First-principles data

Calculations on Cl interstitial in 2:1:1 (In:Ga:Zn) amorphous In-Ga-Zn oxide (site where the -1 charge state is a chloride anion, Cl coordinated to one Zn at 2.30 Å and two In at 2.74 and 2.85 Å, EF at the conduction band edge, with respect to 1/2 Cl₂) with DD-PBE0 (remark: a learned potential made the glass; not checked against measurements; one site in one model; includes a lasting rearrangement of the glass) yield a formation energy at charge -1 of -1.70 eV.
With optB88-vdW//rev-vdW-DF2, we obtain for NH₂* on CN-precovered Ir(111), 6.8 CN nm⁻² (surface cell area 1.03 nm²) (remark: the same calculation in rev-vdW-DF2 missed its lab check on clean surfaces; the search may have missed a lower arrangement of the layer) an E_form using NH₃ gas and H₂ gas as references of -0.51 eV and a ΔE_ads relative to the clean surface (positive = weaker adsorption) of -0.03 eV.
With optB88-vdW//rev-vdW-DF2, we obtain for NH₂NH on Rh(211) with 1.7 preadsorbed MeCp ligands per nm² (surface cell area 1.78 nm²) (remark: the same calculation in rev-vdW-DF2 missed its lab check on clean surfaces; the layer has a lower arrangement that the search missed) an E_form using NH₃ gas and H₂ gas as references of 0.50 eV.
With r2SCAN meta-GGA, we obtain for interstitial H near the interface of pseudomorphic Ge on Si(001) (4.1 Å into the Si from interface 1, bonded to 2 Si at charge +1, bonded to 1 Si at charge -1, Fermi level at the VBM of Ge, against H2 molecules) (remark: one site in one model; not checked against measurements) a formation energy of the defect with charge q = 0 of 1.69 eV and a formation energy of the defect with charge q = -1 of 1.28 eV.
Calculations on Ge on Si's site near the interface of SiO2 on Si0.75Ge0.25(001) strained to Si (3.0 Å into the amorphous SiO2 from interface 1, at a site bonded to 4 O, Fermi level at the VBM of Si0.75Ge0.25, against Ge and Si) with HISS (remark: one site in one model; not checked against measurements) yield a formation energy of the defect with charge q = 0 of 3.97 eV.
Calculations on a Si vacancy near the interface of nitrided SiO₂ on the polar faces of 4H-SiC (3.8 Å into the 4H-SiC from interface 2, the C face, (000-1), of 4H-SiC against nitrided SiO2, at a site bonded to 4 C, Fermi level at the VBM of 4H-SiC, against Si) with r2SCAN meta-GGA (remark: one site in one model; the defect moves or rebonds away from this site; not checked against measurements) yield a formation energy of the defect with charge q = 0 of 7.31 eV.
With HSE06 hybrid DFT, we obtain for V_Ga near the Al₂SiO₅/GaN(0001) interface (GaN side of interface 1, 6.1 Å in, Ga-face GaN(0001) in contact with Al₂SiO₅, bonded to 4 N, EF at VBM of GaN, against α-Ga) (remark: one site in one model; a hybrid's energy for a metal is a doubtful reference; not checked against measurements) a formation energy of the defect with charge q = 0 of 7.83 eV, a formation energy of the defect with charge q = -1 of 9.14 eV, a formation energy of the defect with charge q = -2 of 10.89 eV and a formation energy of the defect with charge q = -3 of 13.04 eV.
With RPBE//rev-vdW-DF2, we obtain for SiH₂Cl/C54-TiSi₂(111) (Si termination, CH₃CH(CH₃)O precoverage 4.4 nm⁻²) (surface cell area 1.36 nm²) (remark: the same calculation in rev-vdW-DF2 missed its lab check on clean surfaces; the surface itself rearranges; the layer rearranges into a higher form than its reference, and a lower one may exist; the layer has a lower arrangement that the search missed; the search may have missed a lower arrangement of the layer) a formation energy relative to SiH₄(g), HCl(g) and H₂(g) of 1.04 eV.
Calculations on PF₃-precovered (3.7 nm⁻²), Si-terminated Mo₃Si(110) with adsorbed SiH₂I (surface cell area 1.35 nm²) with RPBE//rev-vdW-DF2 (remark: the same calculation in rev-vdW-DF2 missed its lab check on clean surfaces) yield a formation energy relative to SiH₄(g), HI(g) and H₂(g) of -0.51 eV.
Calculations on CH₃O-precovered (7.8 nm⁻²), Si-terminated NbSi₂(10-12) with adsorbed SiH₂I (surface cell area 1.53 nm²) with optB88-vdW//rev-vdW-DF2 (remark: the same calculation in rev-vdW-DF2 missed its lab check on clean surfaces; the surface itself rearranges; the layer rearranges into a higher form than its reference, and a lower one may exist; an adsorbed state may be short-lived) yield a formation energy relative to SiH₄(g), HI(g) and H₂(g) of -0.11 eV.
With HISS, we obtain for oxygen vacancy (V_O) in the vicinity of the SiO₂/Si(111) interface (a-SiO₂, 5.3 Å from interface 1, 2-Si-bonded site, EF at Si VBM, chemical potential from the O₂ molecule) (remark: one site in one model; not checked against measurements) a formation energy of the defect with charge q = 0 of 6.01 eV.
With rev-vdW-DF2, we obtain for SiICH3 adsorbed on Sc/Si-terminated ScSi(010) (axes c < a < b) (remark: this method missed its lab check; some starts fell apart, so it may be short-lived) a formation energy relative to CH₄(g), SiH₄(g), HI(g) and H₂(g) of -0.15 eV.
Calculations on atomic Si adsorbed on Mo(321) precovered with 5.4 Si per nm² (1.11 nm² cell) with RPBE//rev-vdW-DF2 (remark: the same calculation in rev-vdW-DF2 missed its lab check on clean surfaces) yield an E_form using SiH₄ gas and H₂ gas as references of -0.45 eV and a ΔE_ads relative to the clean surface (positive = weaker adsorption) of 1.06 eV.
Calculations on a Ge vacancy near the interface of SiO2 on relaxed Si0.25Ge0.75(001) (9.0 Å into the Si0.25Ge0.75 from interface 2, at a site bonded to 3 Ge + 1 Si, Fermi level at the VBM of Si0.25Ge0.75, against Ge) with r2SCAN meta-GGA (remark: one site in one model; a nearby site is lower; a lower state of another sort isn't counted; not checked against measurements) yield a formation energy of the defect with charge q = 0 of 3.38 eV and a formation energy of the defect with charge q = -1 of 3.39 eV.
Calculations on CH₃CHCH₂NCH₃ on the Al/Cu-terminated (101) facet of the θ phase of CuAl₂ with optB88-vdW//rev-vdW-DF2 (remark: the same calculation in rev-vdW-DF2 missed its lab check; the surface itself rearranges) yield a formation energy relative to CH₄(g), NH₃(g) and H₂(g) of 2.62 eV.
With r2SCAN meta-GGA, we obtain for a Si vacancy near the interface of Si3N4 on Si(111) (7.0 Å into the Si from interface 1, at a site bonded to 4 Si, Fermi level at the VBM of Si, against Si) (remark: one site in one model; not checked against measurements) a formation energy of the defect with charge q = +2 of 4.35 eV, a formation energy of the defect with charge q = +1 of 4.01 eV, a formation energy of the defect with charge q = 0 of 3.81 eV and a formation energy of the defect with charge q = -1 of 4.38 eV.
Calculations on adsorbed N(CH₃)₂ on CoAl(110) (mixed Al/Co termination, Al precoverage 14.3 nm⁻²) (surface cell area 0.91 nm²) with rev-vdW-DF2 (remark: this method missed its lab check on clean surfaces) yield a formation energy relative to CH₄(g), NH₃(g) and H₂(g) of 0.41 eV and a ΔE_ads relative to the clean surface (positive = weaker adsorption) of -0.79 eV.
Calculations on Al₂O₃/Al₀.₂₅Ga₀.₇₅N(0001) with N_O near the interface (2.8 Å into the amorphous Al2O3 from interface 1, the Ga face, (0001), of Al0.25Ga0.75N against Al2O3, at a site bonded to 4 Al, Fermi level at the VBM of Al0.25Ga0.75N, against N2 molecules and O2 molecules) with HSE06 hybrid DFT (remark: one site in one model; not checked against measurements) yield a formation energy of the defect with charge q = +3 of 2.00 eV, a formation energy of the defect with charge q = +2 of 2.64 eV, a formation energy of the defect with charge q = 0 of 5.67 eV and a formation energy of the defect with charge q = -1 of 6.55 eV.
With HISS, we obtain for oxygen vacancy (V_O) in the vicinity of the HfSiO₄/Si(001) interface (4.0 Å into the amorphous HfSiO4 from interface 1, the upper (001) face of Si against HfSiO4, at a site bonded to 2 Hf + 1 Si, Fermi level at the VBM of Si, against O2 molecules) (remark: one site in one model; not checked against measurements) a formation energy of the defect with charge q = +1 of 5.02 eV and a formation energy of the defect with charge q = 0 of 6.21 eV.
With HISS, we obtain for N on O's site near the interface of SiO2 on the polar faces of GaN (1.2 Å into the amorphous SiO2 from interface 2, the N face, (000-1), of GaN against SiO2, at a site bonded to 2 Si, Fermi level at the VBM of GaN, against N2 molecules and O2 molecules) (remark: one site in one model; not checked against measurements) a formation energy of the defect with charge q = 0 of 4.17 eV and a formation energy of the defect with charge q = -1 of 6.28 eV.
Calculations on SiH₃SiHSiH₃ on Si-terminated TaSi₂(10-12) with 6.5 I atoms per nm² preadsorbed (surface cell area 1.53 nm²) with r²SCAN+rVV10//rev-vdW-DF2 (remark: the same calculation in rev-vdW-DF2 missed its lab check on clean surfaces; the surface itself rearranges; the layer rearranges into a higher form than its reference, and a lower one may exist; an adsorbate has partly split; the search may have missed a lower arrangement of the layer) yield an E_form using SiH₄ gas and H₂ gas as references of 0.59 eV.
Calculations on cyclo[CCHCHCHCH] adsorbed on Ru/Si-terminated CsCl-type RuSi(110) precovered with 14.4 Si per nm² (surface cell area 0.97 nm²) with RPBE//rev-vdW-DF2 (remark: the same calculation in rev-vdW-DF2 missed its lab check on clean surfaces) yield an E_form using CH₄ gas and H₂ gas as references of 7.17 eV and a ΔE_ads relative to the clean surface (positive = weaker adsorption) of -0.16 eV.
Calculations on CH₂CHCH₂ adsorbed on the Pt(111) surface with rev-vdW-DF2 (remark: this method missed its lab check) yield an E_form using CH₄ gas and H₂ gas as references of 1.63 eV.
Calculations on interstitial O near the interface of Hf₀.₅Zr₀.₅O₂/SiO₂ on Si(001) (1.9 Å into the amorphous Hf0.5Zr0.5O2 from interface 2, the first interface of SiO2 with Hf0.5Zr0.5O2, bonded to 2 Hf + 1 O at charge 0, bonded to 2 Hf + 1 Zr at charge -2, Fermi level at the VBM of Si, against O2 molecules) with r2SCAN meta-GGA (remark: one site in one model; not checked against measurements) yield a formation energy of the defect with charge q = 0 of 0.37 eV and a formation energy of the defect with charge q = -2 of -3.11 eV.
Calculations on near-interface O vacancy in HfO₂/GaAs(110) (5.4 Å into the amorphous HfO2 from interface 1, the upper (110) face of GaAs against HfO2, at a site bonded to 3 Hf, Fermi level at the VBM of GaAs, against O2 molecules) with r2SCAN meta-GGA (remark: one site in one model; not converged with the cell's size; a lower structure may be missing; not checked against measurements) yield a formation energy of the defect with charge q = +2 of 5.08 eV.
Calculations on an O vacancy near the interface of orthorhombic Hf0.5Zr0.5O2(100) on amorphous Al2O3 (3.4 Å into the amorphous Al2O3 from interface 1, at a site bonded to 3 Al, Fermi level at the VBM of orthorhombic Hf0.5Zr0.5O2, against O2 molecules) with HISS (remark: one site in one model; not checked against measurements) yield a formation energy of the defect with charge q = +1 of 1.77 eV and a formation energy of the defect with charge q = 0 of 6.45 eV.
Calculations on CHCHCH adsorbed on the (010) surface of NiSi with mixed Ni/Si termination (lattice parameters b < a < c) with optB88-vdW//rev-vdW-DF2 (remark: the same calculation in rev-vdW-DF2 missed its lab check) yield an E_form using CH₄ gas and H₂ gas as references of 2.74 eV.
Calculations on CH(ads) on (Al,Rh)-terminated RhAl(110) with Al(CH₃)(ads) already present at 5.9 nm⁻² (surface cell area 1.01 nm²) with r²SCAN+rVV10//rev-vdW-DF2 (remark: the same calculation in rev-vdW-DF2 missed its lab check on clean surfaces; an adsorbed state may be short-lived) yield an E_form using CH₄ gas and H₂ gas as references of 2.72 eV and a ΔE_ads relative to the clean surface (positive = weaker adsorption) of 0.89 eV.
With optB88-vdW//rev-vdW-DF2, we obtain for HCOO on ruthenium(0001) with a chd precoverage of 1.9 per nm² (1.59 nm² cell, chd: 1,3-cyclohexadiene) (remark: the same calculation in rev-vdW-DF2 missed its lab check on clean surfaces) a formation energy relative to H₂O(g), CH₄(g) and H₂(g) of 0.44 eV.
With r2SCAN meta-GGA, we obtain for O interstitial in 1:3:6 (In:Ga:Zn) amorphous In-Ga-Zn oxide (site where it relaxes to a peroxide ion at charge 0, O bonded to Zn (1.92, 1.95, 2.24 Å) and its partner O to Zn (1.98, 2.10 Å), EF at the conduction band bottom, against ½O₂) (remark: a learned potential made the glass; not checked against measurements, and a related check on crystals missed; one site in one model; includes a lasting rearrangement of the glass) a formation energy at charge -2 of -1.46 eV.
With HSE06 hybrid DFT, we obtain for the O interstitial at the SiO₂/Si₀.₅Ge₀.₅(001) interface (Si₀.₅Ge₀.₅ strained to Si) (2.4 Å into the amorphous SiO2 from interface 1, bonded to 2 Si at charge 0, bonded to 2 Si at charge -2, Fermi level at the VBM of Si0.5Ge0.5, against O2 molecules) (remark: one site in one model; includes a wider rearrangement of the stack; not converged with the cell's size; its depth differs with its charge; not checked against measurements) a formation energy of the defect with charge q = -2 of -0.15 eV.
Calculations on a near-interface H interstitial at Al₂O₃ on In₀.₅Ga₀.₅As(110) (0.2 Å into the amorphous Al2O3 from interface 2, the lower (110) face of In0.5Ga0.5As against Al2O3, bonded to 1 As at charge +1, bonded to 1 Al + 1 Ga at charge -1, Fermi level at the VBM of In0.5Ga0.5As, against H2 molecules) with HSE06 hybrid DFT (remark: one site in one model; the H stays a proton, with its electrons on the stack's own atoms; not checked against measurements) yield a formation energy of the defect with charge q = 0 of 0.77 eV.